Calculated properties

Sn₂ZrS₄Se₂ (C2/m, #12) by HSE06+D3 => calculated band gap 1.33 eV
Mg₄RbCs₃P₄ (I4mm, #107) by hybrid DFT (HSE06) (remark: doubtful) => hole mass (harmonic mean over directions) 0.784 m_e
Ga₄Pd₂RuCa (R-3m, #166), hafnium-for-calcium substitution, 1/4 substitution by DFT (r2SCAN) => density of states within about 0.4 eV of the Fermi level 0.373 states/eV per atom
AlPd₂Ba (Pmmn, #59), (100)-oriented surface, film 8.6 angstroms in thickness by DFT-PBEsol => surface energy 1.00 J/m2
Hf2PtGa2 (C2/m) by DFT (r2SCAN) => calculated band gap 0.00 eV
IrNdP (I4₁md, #109) by TM => density of states within about 0.2 eV of the Fermi level 0.797 states/eV per atom, spin polarisation near the Fermi level 31.87 %, largest spin moment on one atom 2.922 μB
Co7Pd4Ni5 (Pmm2), Ir substituting for Co (site 5 of 7), 7.14% Ir by DFT (r2SCAN) => density of states within about 0.4 eV of the Fermi level 0.996 states/eV per atom, spin polarisation near the Fermi level -71.26 %, net spin moment of the cell 36.74 μB, largest spin moment on one atom 2.139 μB
ULa₆O₁₂ (R-3, #148), neutral interstitial hydrogen atom, 38-atom supercell, elemental reference states by DFT-PBEsol => formation energy 0.31 eV
ZnScY₂ (P4mm, #99), (110)-oriented surface, film 9.7 angstroms in thickness by DFT (r2SCAN) => surface energy 1.07 J/m2
L12 SnPt₃ (Pm-3m, #221), (111)-oriented surface, film 4.6 angstroms in thickness by r²SCAN+SOC => density of states within about 0.2 eV of the Fermi level 0.998 states/eV per atom
ZrTi3N4 (I4/mmm), (100) surface, 4.3 Å film by DFT (r2SCAN) => work function 2.40 eV
InAlV₁₆ (C2/m, #12) by PET-MAD-S 1.6 (machine-learned potential) => transverse speed of sound in a polycrystal 2.581 km/s, elastic Debye temperature 358.9 K